Simulation summary

Na2LiPO4 [#121] was studied in GGA-PBEsol, where its heat of formation equals -2.23 eV per atom.
Within r²SCAN, In2Ga3As4Bi [I-4m2] is found to have a heat of formation of -0.29 eV per atom.
GeSiCSn [#156] was studied in MACE-MPA-0 (machine-learned potential), where its heat of formation equals 0.36 eV per atom.
Within vdW-DF3-opt2, Ti3WRu2 [P4/mmm] is found to have a heat of formation of -0.51 eV per atom.
Ti3Mo5 [#38] was studied in GGA-PBEsol, where its heat of formation equals -0.10 eV per atom.
YNbO4 [I41/amd] was studied in MACE-MPA-0 (machine-learned potential), where its heat of formation equals -3.19 eV per atom.
HfZr4Ag [#123] was studied in HSE06, where its heat of formation equals 0.01 eV per atom.
In3AlPSb3 [#156] was studied in GGA-PBEsol, where its heat of formation equals -0.05 eV per atom.
HgZn3Se3Te [#156] was studied in r²SCAN, where its heat of formation equals -0.59 eV per atom.
Within LDA, ScTiCu4GaAl [#123] (remark: doubtful: it includes the strain energy of another functional's geometry) is found to have a heat of formation of -0.40 eV per atom.
Ag2CdGeTe3Se [#8] was studied in MACE-MPA-0 (machine-learned potential), where its heat of formation equals -0.24 eV per atom.
Within r²SCAN, Mg3La3Cu2AuZn3 [#44] is found to have a heat of formation of -0.33 eV per atom.